First-principles data

Compound  Symmetry  Method  Formation energy per atom [eV atom⁻¹]  experimental value
CuAlBr4  P-42c  DFT (r2SCAN)  -0.99  -
La3Ru7B2  R-3m  DFT (r2SCAN)  -0.24  -
SrRh2B2  Fddd  DFT (r2SCAN)  -0.65  -
NaBaHO  P4/mmm  DFT (r2SCAN)  -1.44  -
C15 CaAl2  -  DFT (PBE)  -0.33  formation enthalpy = -100 kJ/mol, or -0.346 eV/atom
ScOs4Al8  I4/mmm  DFT (r2SCAN)  -0.58  -
Rb5TeCl3  P4/nmm  r2SCAN+rVV10  -1.89  -
YBr2F  P6_3/mmc  r2SCAN+rVV10  -2.94  -
InTiAsO6  P312  DFT (r2SCAN)  -2.14  -
Pb2OSe  Pnma  DFT (r2SCAN)  -0.95  -
cubic ScH3  -  r2SCAN+rVV10  -0.52  -
KBi2Te4  R-3m  DFT (r2SCAN)  -0.42  -
Na2PdCl4  P2_1/c  r2SCAN+rVV10  -1.50  -
TaTc2As  Fm-3m  DFT (r2SCAN)  -0.24  -
NaSnBr3  R-3  r2SCAN+rVV10  -1.18  -
CsAu4Sn2  Fmm2  DFT (r2SCAN)  -0.17  -
MgTeO4  Cmmm  DFT (r2SCAN)  -1.75  -
Ba3ScTe2Se3  P6_3/mcm  r2SCAN+rVV10  -2.07  -
TaMoN  P4/nmm  DFT (PBE)  -0.76  -
La2ThSi2  P4/mbm  r2SCAN+rVV10  -0.65  -
BaCuP  P63/mmc  DFT (PBE)  -0.78  -
Bi2O2S  Pnnm  r2SCAN+rVV10  -1.11  -
IrPtSi  Pnma  DFT (r2SCAN)  -0.74  -
Ge2SeS  Pmc2_1  r2SCAN+D4  -0.25  -